Crystal	Symmetry	Case	Method	Remark	Result
CuAl2	I4/mcm	Cl trapped at a vacancy of Al, Cl next to 4 Al and 2 Cu	r²SCAN	rough, from a coarse k-mesh	defect relaxation volume 14.2 Å^3
α-gallium nitride	-	Ta<sub>Ga</sub> center, ground-state configuration in each charge state	DD-r²SCAN	not checked against measurements	defect relaxation volume in charge state +2 at E<sub>F</sub> = E<sub>VBM</sub> 6.6 Å^3; Ω<sub>rel</sub> for q = +2 with E<sub>F</sub> at the conduction-band minimum 18.7 Å^3; slope of defect formation energy vs. (001) biaxial tensile strain, charge state +2, Fermi level at VBM -220 meV/%; slope of defect formation energy vs. tensile strain, uniaxial stress along [100], charge +2, Fermi level at the valence band edge -74 meV/%
hexagonal lanthanum oxide	P-3m1, trigonal	Ge<sub>La</sub> center, ground-state configuration in each charge state	HSE06	not checked against measurements	defect relaxation volume in charge state +1 at E<sub>F</sub> = E<sub>VBM</sub> 0.8 Å^3; Ω<sub>rel</sub> for q = +1 with E<sub>F</sub> at the conduction-band minimum 1.6 Å^3; slope of defect formation energy vs. (001) biaxial tensile strain, charge state +1, Fermi level at VBM 205 meV/%; slope of defect formation energy vs. tensile strain, uniaxial stress along [100], charge +1, Fermi level at the valence band edge 35 meV/%
rock-salt TiN	Fm-3m	Pd on Ti's site next to a vacancy of Ti, in the lowest form on its migration path	r²SCAN	a rival form or path lies close; not checked against measurements	defect relaxation volume 2.9 Å^3
3C-SiC	F-43m	vacancy of C next to a vacancy of C, in its lowest form at each charge	r²SCAN	not checked against measurements	defect relaxation volume in charge state +1 at E<sub>F</sub> = E<sub>VBM</sub> -2.6 Å^3; Ω<sub>rel</sub> for q = +1 with E<sub>F</sub> at the conduction-band minimum -3.1 Å^3; lower bound over defect orientations of the formation energy change per unit tensile biaxial strain in the (001) plane, charge +1, Fermi level at VBM 21 meV/%; (dE_f/dε_∥)_max over orientations, (001) biaxial strain, tension positive, q = +1, E<sub>F</sub> = E<sub>VBM</sub> 64 meV/%; rate of change of the formation energy with uniaxial-stress tensile strain along [110], q = +1, Fermi energy at the valence band edge, lowest value over orientations -98 meV/%; max. dE_f/dε over orientations (uniaxial stress ∥ [110], tensile ε > 0, q = +1, E<sub>F</sub> = E<sub>VBM</sub>) 166 meV/%
trimolybdenum silicide	Pm-3n, cubic	off-center O on the Mo site	r²SCAN	-	relaxation volume V<sub>rel</sub> calculated with a supercell of 216 lattice sites -1.7 Å^3; separation between the defect atom and its nearest Si neighbour 1.73 Å; distance of the O defect atom from the centre of its site 1.34 Å; Q<sub>Bader</sub>(O), defect atom -1.45 e
bixbyite In2O3	Ia-3	Re on In's site, in its lowest form at each charge	HSE06	not checked against measurements	defect relaxation volume in charge state +1 at E<sub>F</sub> = E<sub>VBM</sub> -4.1 Å^3; Ω<sub>rel</sub> for q = +1 with E<sub>F</sub> at the conduction-band minimum 1.8 Å^3
B2 ruthenium aluminide	Pm-3m, cubic	P<sub>Al</sub> center	r²SCAN	not checked against measurements	defect relaxation volume -3.0 Å^3; slope of the defect formation energy versus biaxial strain in the (001) plane (tensile positive) 45 meV/%; dE_f/dε (uniaxial stress ∥ [100], tensile ε > 0) 15 meV/%
gallium arsenide	F-43m, cubic	Sb_Ga at the (111) CTB, rotational twin, charge state 0	r²SCAN (VASP)	-	relaxation volume Ω<sub>rel</sub> in the bulk-like region distant from the fault 21.3 Å^3
low quartz (silica)	-	Au<sub>i</sub> center, at the energy minimum of the migration path	HSE06	a rival form or path lies close; not checked against measurements	defect relaxation volume in charge state +1 at E<sub>F</sub> = E<sub>VBM</sub> 21.8 Å^3; Ω<sub>rel</sub> for q = +1 with E<sub>F</sub> at the conduction-band minimum 38.6 Å^3
trinickel aluminide	Pm-3m, cubic	Cl<sub>i</sub> center, most favorable position, Cl 6-fold coordinated by Ni	r²SCAN	run without spin, though r2SCAN would give the crystal moments; rough, from a coarse k-mesh	defect relaxation volume 21.9 Å^3
monoclinic zirconia	P2<sub>1</sub>/c, monoclinic	La<sub>i</sub> center, at the energy minimum of the migration path	HSE06	a rival form or path lies close; not checked against measurements	defect relaxation volume in charge state +3 at E<sub>F</sub> = E<sub>VBM</sub> 32.9 Å^3; Ω<sub>rel</sub> for q = +3 with E<sub>F</sub> at the conduction-band minimum 31.2 Å^3
sapphire (alumina)	-	Va<sub>O</sub>–Cl<sub>O</sub> pair, ground-state configuration in each charge state	HSE06	not checked against measurements	defect relaxation volume in charge state +1 at E<sub>F</sub> = E<sub>VBM</sub> 10.3 Å^3; Ω<sub>rel</sub> for q = +1 with E<sub>F</sub> at the conduction-band minimum 18.5 Å^3; slope of defect formation energy vs. (001) biaxial tensile strain, charge state +1, Fermi level at VBM -181 meV/%; rate of change of the formation energy with uniaxial-stress tensile strain along [100], q = +1, Fermi energy at the valence band edge, lowest value over orientations -84 meV/%; max. dE_f/dε over orientations (uniaxial stress ∥ [100], tensile ε > 0, q = +1, E<sub>F</sub> = E<sub>VBM</sub>) -30 meV/%
fcc rhodium	-	Ta<sub>Rh</sub> center	r²SCAN	the same calculation in PBEsol missed its lab check	defect relaxation volume 3.6 Å^3; slope of the defect formation energy versus biaxial strain in the (111) plane (tensile positive) -92 meV/%; dE_f/dε (uniaxial stress ∥ [100], tensile ε > 0) -24 meV/%
cubic boron arsenide	F-43m, cubic	Na<sub>i</sub> center, at the energy minimum of the migration path	HSE06	not checked against measurements	defect relaxation volume in charge state +1 at E<sub>F</sub> = E<sub>VBM</sub> 16.7 Å^3; Ω<sub>rel</sub> for q = +1 with E<sub>F</sub> at the conduction-band minimum 15.6 Å^3
wurtzite aluminum nitride	-	O<sub>N</sub>–C<sub>N</sub> pair, ground-state configuration in each charge state	DD-r²SCAN	not checked against measurements	defect relaxation volume in charge state +1 at E<sub>F</sub> = E<sub>VBM</sub> 2.9 Å^3; Ω<sub>rel</sub> for q = +1 with E<sub>F</sub> at the conduction-band minimum 9.9 Å^3; slope of defect formation energy vs. (001) biaxial tensile strain, charge state +1, Fermi level at VBM -19 meV/%; rate of change of the formation energy with uniaxial-stress tensile strain along [100], q = +1, Fermi energy at the valence band edge, lowest value over orientations -13 meV/%; max. dE_f/dε over orientations (uniaxial stress ∥ [100], tensile ε > 0, q = +1, E<sub>F</sub> = E<sub>VBM</sub>) 0 meV/%
WC-type tantalum nitride	-	Co<sub>Ta</sub> center	PBEsol	not checked against measurements	defect relaxation volume -2.9 Å^3; local moment of the impurity atom 0.0 μ_B; ΔM<sub>tot</sub> (defective minus pristine cell) 0.0 μ_B; slope of the defect formation energy versus biaxial strain in the (001) plane (tensile positive) 72 meV/%; dE_f/dε (uniaxial stress ∥ [100], tensile ε > 0) 25 meV/%
zinc blende gallium phosphide	-	H<sub>i</sub> center, ground-state configuration in each charge state	HSE06	not checked against measurements	defect relaxation volume in charge state -1 at E<sub>F</sub> = E<sub>VBM</sub> 2.3 Å^3; Ω<sub>rel</sub> for q = -1 with E<sub>F</sub> at the conduction-band minimum 5.4 Å^3; slope of defect formation energy vs. (001) biaxial tensile strain, charge state -1, Fermi level at VBM -14 meV/%; rate of change of the formation energy with uniaxial-stress tensile strain along [110], q = -1, Fermi energy at the valence band edge, lowest value over orientations -14 meV/%; max. dE_f/dε over orientations (uniaxial stress ∥ [110], tensile ε > 0, q = -1, E<sub>F</sub> = E<sub>VBM</sub>) 0 meV/%
copper	Fm-3m, cubic	As<sub>Cu</sub> center	r²SCAN	-	relaxation volume V<sub>rel</sub> calculated with a supercell of 216 lattice sites 5.1 Å^3; separation between the defect atom and its nearest Cu neighbour 2.57 Å; Q<sub>Bader</sub>(As), defect atom -0.38 e
monoclinic hafnium oxide	-	H<sub>i</sub> center, ground-state configuration in each charge state	DD-r²SCAN	not checked against measurements	defect relaxation volume in charge state +1 at E<sub>F</sub> = E<sub>VBM</sub> -0.4 Å^3; Ω<sub>rel</sub> for q = +1 with E<sub>F</sub> at the conduction-band minimum 0.8 Å^3; slope of defect formation energy vs. (001) biaxial tensile strain, charge state +1, Fermi level at VBM -34 meV/%; slope of defect formation energy vs. tensile strain, uniaxial stress along [100], charge +1, Fermi level at the valence band edge 30 meV/%
IGZO	P2/m, monoclinic	Va<sub>Zn</sub>–Al<sub>Zn</sub> pair, cation-ordered cell, minimum-energy defect configuration for every charge state	DD-r²SCAN	not checked against measurements	defect relaxation volume in charge state -1 at E<sub>F</sub> = E<sub>VBM</sub> -6.9 Å^3; Ω<sub>rel</sub> for q = -1 with E<sub>F</sub> at the conduction-band minimum -10.6 Å^3; slope of defect formation energy vs. (001) biaxial tensile strain, charge state -1, Fermi level at VBM 1 meV/%; slope of defect formation energy vs. tensile strain, uniaxial stress along [100], charge -1, Fermi level at the valence band edge 10 meV/%
nickel disilicide	Fm-3m, cubic	Zr<sub>Ni</sub> center	r²SCAN	not checked against measurements	defect relaxation volume 22.9 Å^3; slope of the defect formation energy versus biaxial strain in the (001) plane (tensile positive) -141 meV/%; dE_f/dε (uniaxial stress ∥ [100], tensile ε > 0) -42 meV/%
ruthenium	P6<sub>3</sub>/mmc, hexagonal	Te<sub>Ru</sub> center	r²SCAN	-	relaxation volume V<sub>rel</sub> calculated with a supercell of 216 lattice sites 6.6 Å^3; separation between the defect atom and its nearest Ru neighbour 2.71 Å; Q<sub>Bader</sub>(Te), defect atom 0.16 e
diamond cubic Si	Fd-3m	Pt on Si's site, in its lowest form at each charge	HSE06	the spin is unsure	defect relaxation volume in charge state -1 at E<sub>F</sub> = E<sub>VBM</sub> -1.9 Å^3; Ω<sub>rel</sub> for q = -1 with E<sub>F</sub> at the conduction-band minimum 1.0 Å^3; lower bound over defect orientations of the formation energy change per unit tensile biaxial strain in the (001) plane, charge -1, Fermi level at VBM -108 meV/%; (dE_f/dε_∥)_max over orientations, (001) biaxial strain, tension positive, q = -1, E<sub>F</sub> = E<sub>VBM</sub> 76 meV/%; rate of change of the formation energy with uniaxial-stress tensile strain along [110], q = -1, Fermi energy at the valence band edge, lowest value over orientations -98 meV/%; max. dE_f/dε over orientations (uniaxial stress ∥ [110], tensile ε > 0, q = -1, E<sub>F</sub> = E<sub>VBM</sub>) 35 meV/%
scandium trialuminide	Pm-3m, cubic	Mo substituting for Sc at the (111) antiphase boundary, 1/2[1-10] translation across the fault plane	r²SCAN (VASP)	-	relaxation volume Ω<sub>rel</sub> in the bulk-like region distant from the fault -10.7 Å^3
zirconium disilicide	Cmcm, orthorhombic	off-center Pt on the Zr site	r²SCAN	-	relaxation volume V<sub>rel</sub> calculated with a supercell of 216 lattice sites 2.2 Å^3; separation between the defect atom and its nearest Si neighbour 2.30 Å; distance of the Pt defect atom from the centre of its site 0.93 Å; Q<sub>Bader</sub>(Pt), defect atom -1.57 e
carbon	Fd-3m, cubic	Os<sub>C</sub> center, ground-state configuration in each charge state	r²SCAN	-	defect relaxation volume in charge state +1 at E<sub>F</sub> = E<sub>VBM</sub> 14.2 Å^3; Ω<sub>rel</sub> for q = +1 with E<sub>F</sub> at the conduction-band minimum 15.0 Å^3; lower bound over defect orientations of the formation energy change per unit tensile biaxial strain in the (001) plane, charge +1, Fermi level at VBM -738 meV/%; (dE_f/dε_∥)_max over orientations, (001) biaxial strain, tension positive, q = +1, E<sub>F</sub> = E<sub>VBM</sub> -658 meV/%; rate of change of the formation energy with uniaxial-stress tensile strain along [110], q = +1, Fermi energy at the valence band edge, lowest value over orientations -364 meV/%; max. dE_f/dε over orientations (uniaxial stress ∥ [110], tensile ε > 0, q = +1, E<sub>F</sub> = E<sub>VBM</sub>) -325 meV/%
β-silicon nitride	-	Rh<sub>i</sub> center, ground-state configuration in each charge state	r²SCAN	not checked against measurements	defect relaxation volume in charge state -1 at E<sub>F</sub> = E<sub>VBM</sub> 2.9 Å^3; Ω<sub>rel</sub> for q = -1 with E<sub>F</sub> at the conduction-band minimum 0.6 Å^3; slope of defect formation energy vs. (001) biaxial tensile strain, charge state -1, Fermi level at VBM 40 meV/%; rate of change of the formation energy with uniaxial-stress tensile strain along [100], q = -1, Fermi energy at the valence band edge, lowest value over orientations 0 meV/%; max. dE_f/dε over orientations (uniaxial stress ∥ [100], tensile ε > 0, q = -1, E<sub>F</sub> = E<sub>VBM</sub>) 25 meV/%
C54 titanium disilicide	Fddd, orthorhombic	Ta<sub>Ti</sub> center	r²SCAN	not checked against measurements	defect relaxation volume 1.1 Å^3; slope of the defect formation energy versus biaxial strain in the (001) plane (tensile positive) -22 meV/%; dE_f/dε (uniaxial stress ∥ [100], tensile ε > 0) -13 meV/%
W	Im-3m	P on W's site	RPBE	the same calculation in PBEsol missed its lab check	defect relaxation volume -3.6 Å^3; slope of the defect formation energy versus biaxial strain in the (110) plane (tensile positive) 78 meV/%; dE_f/dε (uniaxial stress ∥ [100], tensile ε > 0) 30 meV/%
α-aluminum	-	Rh<sub>Al</sub> center	RPBE	the same calculation in PBEsol missed its lab check	defect relaxation volume -9.3 Å^3; slope of the defect formation energy versus biaxial strain in the (111) plane (tensile positive) 48 meV/%; dE_f/dε (uniaxial stress ∥ [100], tensile ε > 0) 13 meV/%
B20 cobalt monosilicide	P2<sub>1</sub>3, cubic	As<sub>Si</sub> center	r²SCAN	a doubtful electronic state; not checked against measurements	defect relaxation volume 3.1 Å^3; slope of the defect formation energy versus biaxial strain in the (001) plane (tensile positive) -58 meV/%; dE_f/dε (uniaxial stress ∥ [100], tensile ε > 0) -21 meV/%